First-principles data

In₂Se₅ [Cc, no. 9]
functional: r²SCAN+rVV10
first-neighbor distance r(Se–Se): 2.38 Å
nearest-neighbour In–Se distance: 2.55 Å

Al5C3N [P63mc]
functional: r2SCAN meta-GGA
nearest-neighbour Al–N distance: 1.84 Å
nearest-neighbour Al–C distance: 1.89 Å

Mo3SeCl7 [P3m1]
functional: r²SCAN+U+rVV10
nearest-neighbour Mo–Cl distance: 2.48 Å
nearest-neighbour Mo–Se distance: 2.57 Å

tellurohauchecornite (BiNi₉TeS₈)
functional: r2SCAN meta-GGA
nearest-neighbour Ni–S distance: 2.25 Å
nearest-neighbour Ni–Te distance: 2.70 Å
nearest-neighbour Bi–Ni distance: 2.71 Å

SrScP [P4/nmm, no. 129]
functional: r²SCAN+rVV10
nearest-neighbour Sc–P distance: 2.66 Å
nearest-neighbour Sr–P distance: 3.28 Å

Ba5LaO6 [C2/m]
functional: r2SCAN meta-GGA
nearest-neighbour La–O distance: 2.50 Å
nearest-neighbour Ba–O distance: 2.71 Å

Lu(SH)S [Cmc2₁, no. 36]
functional: r²SCAN+rVV10
nearest-neighbour H–S distance: 1.35 Å
nearest-neighbour Lu–S distance: 2.64 Å

CaFe2O4-type strontium scandate
functional: r2SCAN meta-GGA
nearest-neighbour Sc–O distance: 2.08 Å
nearest-neighbour Sr–O distance: 2.52 Å

Nb₇Se₁₂ [C2/m, no. 12]
functional: r²SCAN+rVV10
nearest-neighbour Nb–Se distance: 2.59 Å

YZr4N4 [I4/m]
functional: r2SCAN meta-GGA
nearest-neighbour Zr–N distance: 2.21 Å
nearest-neighbour Y–N distance: 2.41 Å

BiAlO3 [R-3]
functional: r²SCAN+rVV10
nearest-neighbour Al–O distance: 1.89 Å
nearest-neighbour Bi–O distance: 2.08 Å

B2 YbZn
functional: r2SCAN meta-GGA
nearest-neighbour Yb–Zn distance: 3.07 Å

BaSO4 [Pnma]
functional: r2SCAN meta-GGA
nearest-neighbour S–O distance: 1.47 Å
nearest-neighbour Ba–O distance: 2.78 Å

schafarzikite-type MnSb₂O₄
functional: r²SCAN+U
nearest-neighbour Sb–O distance: 1.94 Å
nearest-neighbour Mn–O distance: 2.15 Å

BaCaRhGa [R3m, no. 160]
functional: r²SCAN+rVV10
nearest-neighbour Rh–Ga distance: 2.48 Å
nearest-neighbour Ca–Ga distance: 3.07 Å
nearest-neighbour Ba–Rh distance: 3.34 Å

Ti₅C₄N [Immm, no. 71]
functional: r2SCAN meta-GGA
nearest-neighbour Ti–C distance: 2.13 Å
nearest-neighbour Ti–N distance: 2.15 Å

Sn₄Te₅ [P3̄m1, no. 164]
functional: r²SCAN+rVV10
nearest-neighbour Sn–Te distance: 2.96 Å

Ba₂V₃O₉ [P2₁, no. 4]
functional: r²SCAN+U
nearest-neighbour V–O distance: 1.66 Å
nearest-neighbour Ba–O distance: 2.64 Å

Nb₂S₉ [P1̄, no. 2]
functional: r²SCAN+rVV10
first-neighbor distance r(S–S): 2.04 Å
nearest-neighbour Nb–S distance: 2.47 Å

TaSe4 [P4/mcc]
functional: r2SCAN meta-GGA
first-neighbor distance r(Se–Se): 2.55 Å
nearest-neighbour Ta–Se distance: 2.68 Å

LiSr₂ReN₄ [P2₁/m, no. 11]
functional: r2SCAN meta-GGA
nearest-neighbour Re–N distance: 1.81 Å
nearest-neighbour Li–N distance: 1.98 Å
nearest-neighbour Sr–N distance: 2.62 Å

ordered Sn₀.₇₅Ge₀.₂₅O₂ [Immm, no. 71]
functional: r2SCAN meta-GGA
nearest-neighbour Ge–O distance: 1.91 Å
nearest-neighbour Sn–O distance: 2.00 Å

Ni₆Si₂B [P6̄2m, no. 189]
functional: r2SCAN meta-GGA
nearest-neighbour Ni–B distance: 2.05 Å
nearest-neighbour Ni–Si distance: 2.34 Å

HgZnS2 [Cm]
functional: r2SCAN meta-GGA
nearest-neighbour Zn–S distance: 2.32 Å
nearest-neighbour Hg–S distance: 2.55 Å